With DFT-r2SCAN, we obtain for Ag$_{2}$CdSiSe$_{4}$ [Pmn2$_{1}$, no. 31] an E$_{form}$ of -0.45 eV atom⁻¹.
Calculations on Ti$_{6}$SiAs [Pm-3, no. 200] with LAK yield an E$_{form}$ of -0.41 eV atom⁻¹.
With MACE-MPA-0 (machine-learned potential), we obtain for BaPdZn$_{2}$ [R-3m, no. 166] an E$_{form}$ of -0.43 eV atom⁻¹.
Calculations on Sb4Te4Se3S [P1] with DFT-PBEsol yield an E$_{form}$ of -0.12 eV atom⁻¹.
With rSCAN, we obtain for LiTiRhPb [F-43m, no. 216] an E$_{form}$ of -0.48 eV atom⁻¹.
With PET-OMAD-S+D3(BJ) (machine-learned potential), we obtain for CuAlTe$_{2}$ (copper aluminum ditelluride) [Pm, no. 6] (remark: doubtful) an E$_{form}$ of -0.20 eV atom⁻¹.
With DFT (LDA), we obtain for Al$_{3}$TiRh$_{4}$ [P4/mmm, no. 123] (remark: doubtful: it includes the strain energy of another functional's geometry) an E$_{form}$ of -1.04 eV atom⁻¹.
With DFT (LDA), we obtain for Sc$_{2}$SnSb [R-3m, no. 166] an E$_{form}$ of -0.75 eV atom⁻¹.
Calculations on WNbTe4 [P2/m] with rVV10 yield an E$_{form}$ of -0.08 eV atom⁻¹.
Calculations on Cd$_{3}$Mg$_{4}$S$_{6}$Se [R3m, no. 160] with optB88-vdW (remark: doubtful: it includes the strain energy of another functional's geometry) yield an E$_{form}$ of -1.22 eV atom⁻¹.
Calculations on SrMgCdN$_{2}$ [I4mm, no. 107] with MACE-MPA-0 (machine-learned potential) yield an E$_{form}$ of -0.19 eV atom⁻¹.
Calculations on MgTi$_{3}$N [Pm-3m, no. 221] with DFT-r2SCAN yield an E$_{form}$ of -0.79 eV atom⁻¹.
With PET-OMat-S (machine-learned potential), we obtain for HgMg$_{3}$S$_{2}$Te$_{2}$ [Cm, no. 8] an E$_{form}$ of -0.88 eV atom⁻¹.
With SevenNet-l3i5 (machine-learned potential), we obtain for PdNi$_{2}$Al$_{3}$ [P4/mmm, no. 123] an E$_{form}$ of -0.74 eV atom⁻¹.
Calculations on AuAg$_{2}$Zn [P4/mmm, no. 123] with DFT-HSE06 yield an E$_{form}$ of -0.11 eV atom⁻¹.
Calculations on Cu$_{2}$HgSiSTe$_{3}$ [Cm, no. 8] with PET-OMat-S (machine-learned potential) yield an E$_{form}$ of -0.17 eV atom⁻¹.
With WC, we obtain for Zn$_{3}$CdIn$_{2}$P$_{2}$N$_{8}$ [P1, no. 1] (remark: doubtful: it includes the strain energy of another functional's geometry) an E$_{form}$ of -0.46 eV atom⁻¹.
With WC, we obtain for TiIn$_{3}$ [I4/mmm, no. 139] an E$_{form}$ of -0.12 eV atom⁻¹.
With PET-OMat-S (machine-learned potential), we obtain for Mn$_{5}$Si [Cmmm, no. 65] an E$_{form}$ of -0.21 eV atom⁻¹.
Calculations on Zn$_{2}$SnGeBi$_{4}$ [I-4, no. 82] with optB86b-vdW (remark: doubtful: it includes the strain energy of another functional's geometry) yield an E$_{form}$ of 0.14 eV atom⁻¹.
Calculations on GaAl$_{4}$P$_{5}$ [I-4, no. 82] with PBEsol+D3(BJ) (remark: doubtful: it includes the strain energy of another functional's geometry) yield an E$_{form}$ of -0.48 eV atom⁻¹.
Calculations on Mg$_{2}$Hg$_{3}$STe$_{4}$ [R3m, no. 160] with r2SCAN+SOC yield an E$_{form}$ of -0.53 eV atom⁻¹.
Calculations on CaCuBN [P4/nmm] with rMS-RPBEl (remark: doubtful: it includes the strain energy of another functional's geometry) yield an E$_{form}$ of -0.56 eV atom⁻¹.
With optB88-vdW, we obtain for Ta$_{6}$MoW$_{3}$ [Amm2, no. 38] (remark: doubtful: it includes the strain energy of another functional's geometry) an E$_{form}$ of -0.11 eV atom⁻¹.